Computed values

Task: estimate the G0W0@ωB97X-D3(BJ)//ωB97X-D3(BJ) result for gaseous PHCl2 (name: dichlorophosphine) (remark: not checked against measurements).
Answer: binding energy of occupied level 7 (counted from the highest, with levels of like energy grouped) 20.2 eV, binding energy of occupied level 8 (counted from the highest, with levels of like energy grouped) 25.6 eV and binding energy of occupied level 9 (counted from the highest, with levels of like energy grouped) 26.9 eV

Task: estimate the G0W0@ωB97X-D3(BJ)//ωB97X-D3(BJ) result for gaseous CoCl2(tmeda) (name: dichloro(tetramethylethylenediamine)cobalt) (remark: not checked against measurements).
Answer: binding energy of occupied level 7 (counted from the highest, with levels of like energy grouped) 10.1 eV, binding energy of occupied level 8 (counted from the highest, with levels of like energy grouped) 10.3 eV, binding energy of occupied level 9 (counted from the highest, with levels of like energy grouped) 10.4 eV, binding energy of occupied level 10 (counted from the highest, with levels of like energy grouped) 10.4 eV, binding energy of occupied level 11 (counted from the highest, with levels of like energy grouped) 10.5 eV and binding energy of occupied level 12 (counted from the highest, with levels of like energy grouped) 10.8 eV